Computed values

Compound & Theory & Remark & Result \\
\hline
film of face-centered cubic Pd (111) on hexagonal MnTe (0001) & r2SCAN+rVV10 & this method failed a lab check: work of separation & work per unit area to separate the interface into two free surfaces 2.30 J m-2 \\
orthorhombic ZnSiN$_2$ (010)/orthorhombic Si$_2$N$_2$O (110) stack & r2SCAN+rVV10 with HSE06 band edges & - & valence-band offset (film minus the substrate) 0.743 eV; conduction-band offset (film minus the substrate) -1.03 eV \\
film of face-centered cubic Au (111) on trigonal SrMg$_2$As$_2$ (0001) & r2SCAN+rVV10 & - & minimum distance across the interface d$_{min}$ 2.65 Å; interface dipole potential 1.95 eV \\
rhombohedral Ga$_2$O$_3$ (01$\bar{1}$2)/cubic Cu$_3$TaS$_4$ (110) stack & r2SCAN+rVV10 with HSE06 band edges & - & valence-band offset (film minus the substrate) -2.41 eV; conduction-band offset (film minus the substrate) -0.627 eV \\